Simulation summary

r2SCAN gives LaZn2Ga2 intermetallic [No. 139] a heat of formation of -0.55 eV/atom.
r²SCAN+rVV10 predicts that KAgYCl6 (potassium silver yttrium chloride) [No. 5] has a heat of formation of -1.89 eV/atom.